DFT results

Al$_2$Ge$_5$O$_{13}$ (space group C2/c), gap: G0W0, wavelength: 589, thickness: 500 | r²SCAN+rVV10 with independent particles and G0W0's gap | polarization-dependent absorption edge shift 0.50 eV | α(589 nm) 0.00 per μm | photovoltaic efficiency limit for an absorber thickness of 500 nm 0.0 % | ion-clamped dielectric constant within the independent-particle approximation (IPA) 3.34 | Abbe number 73.3
Mg5Cd24SnSe30 (space group C2), gap: own, wavelength: 589, thickness: 500 | r²SCAN with independent particles and HSEsol's gap | polarization-dependent absorption edge shift 0.00 eV | α(589 nm) 3.24 per μm | photovoltaic efficiency limit for an absorber thickness of 500 nm 19.6 % | ion-clamped dielectric constant within the independent-particle approximation (IPA) 6.15